Simulation summary

| Crystal | System | Theory | Remark | Result |
|---|---|---|---|---|
| clean GaN(000-1)-(2×2) with Ga adatoms | reaction H2O(g) → OH* + H* (dissociative adsorption; OH goes to the Ga adatom and H to the N rest atom) at an adatom and the nearest rest atom (bare Ga and bare N), 1.05 nm² simulation cell | RPBE//r²SCAN+rVV10 | not checked against measurements | reaction energy (from the separated reactants to the product) -2.65 eV |
| amorphous Al2O3 (7.2 OH per nm²) with Ru(EtCp)2 chemisorbed at a surface O-H site as O-Ru(EtCp)* after loss of one ethylcyclopentadiene molecule | reaction Ru(EtCp)* + H2 → RuH* + EtCpH, 1.11 nm² periodic slab model | r²SCAN+rVV10 | not checked against measurements; one patch of a glass that a learned potential made; the reference surface relaxed to a lower form; the slab has a lower form | reaction energy (from the separated reactants to the adsorbed products) 0.26 eV; reaction energy (from the separated reactants to the separated products) 3.97 eV; reaction energy (from the separated reactants to the separated products, with the surface annealed) 3.34 eV; desorption energy of the gaseous product 3.71 eV |
| cleavage of oxygen from surface-bound CH3O, with CH3 and O both staying adsorbed, on CoSi2(111) terminated by silicon | - | RPBE//rev-vdW-DF2 | not checked against measurements | reaction energy (each species adsorbed separately) -0.26 eV |
| SiH4* + Br* → SiH3* + HBr* on W(110) | - | optB88-vdW//rev-vdW-DF2 | not checked against measurements | reaction energy (each species adsorbed separately) 2.09 eV |
| CH3CH2C* → CH3CHC* + H* on Rh(211) | - | r²SCAN+rVV10//rev-vdW-DF2 | not checked against measurements; the slab's lower magnetic state isn't used | reaction energy (each species adsorbed separately) -0.23 eV |
| clean Ru(0001) surface | reaction Hf(NMe2)4 → Hf(NMe2)3* + NMe2* (Hf(NMe2)4 = tetrakis(dimethylamido)hafnium) at a full inhibitor layer of benzaldehyde (bound by benzaldehyde → C7H5O* + ½ H2; 2.5 per nm²), 1.57 nm² periodic slab model | r²SCAN+rVV10 | not checked against measurements; the inhibitors move aside, over an unknown barrier | reaction energy (from the separated reactants to the adsorbed products) -0.06 eV |
| reaction CO* → C* + O* on Al-terminated θ-CuAl2(001) | - | rev-vdW-DF2 | not checked against measurements | reaction energy (each species adsorbed separately) -2.10 eV |
| surface reaction Mo(NH2)(HI)(ads) → Mo(NH2)(ads) + HI(ads) on Mo/N-terminated β-Mo2N(001) | - | r²SCAN+rVV10//rev-vdW-DF2 | this method puts whole depositions too far uphill | reaction energy (each species adsorbed separately) 0.12 eV |
| surface reaction CH2CC(C)CHCHC_ads → CH2CCCHCHC_ads + C_ads at the Ni/Si-terminated (111) surface of NiSi | - | optB88-vdW//rev-vdW-DF2 | not checked against measurements; the surface itself rearranges | reaction energy (each species adsorbed separately) 0.20 eV |
| the reaction CNH2* → NH2* + C* on Si-terminated tetragonal WSi2(112) | - | RPBE//rev-vdW-DF2 | not checked against measurements; the surface itself rearranges | reaction energy (each species adsorbed separately) -0.53 eV |
| reaction NH* + O* → OH* + N* on Al/Ir-terminated IrAl(110) | - | rev-vdW-DF2 | not checked against measurements | reaction energy (each species adsorbed separately) 0.81 eV |
| clean TiN (100) facet | reaction acetone → C3H5O* + H* (by C-H scission, with the H going to the surface's N), 1.16 nm² periodic slab model | r²SCAN+rVV10 | not checked against measurements | reaction energy (from the separated reactants to the adsorbed products, with the surface annealed) -0.81 eV |
| bare C54-TiSi2(001) | reaction Ru(acac)2(CO)2 → C12H13O6Ru* + H* (by C-H scission; Ru(acac)2(CO)2 = bis(acetylacetonato)dicarbonylruthenium), 1.57 nm² cell | RPBE//r²SCAN+rVV10 | not checked against measurements; the slab has a lower form | reaction energy (from the separated reactants to the adsorbed products) 0.53 eV |
| cleavage of hydrogen from surface-bound CH3CHCH2, with CH3CCH2 and H both staying adsorbed, on RuAl(100) terminated by aluminum | - | RPBE//rev-vdW-DF2 | not checked against measurements | reaction energy (each species adsorbed separately) 0.36 eV |
| Co(CH2CHCH2)(CO)* dissociation into Co(CH2CHCH2)* and CO* on Co(0001) | - | RPBE//rev-vdW-DF2 | this method puts whole depositions too far uphill | reaction energy (each species adsorbed separately) 0.06 eV |
| CH3C(CH)N* dissociation to CH3CCH* + N* on the CoSi(100) surface exposing both Co and Si | - | RPBE//rev-vdW-DF2 | not checked against measurements | reaction energy (each species adsorbed separately) 0.75 eV |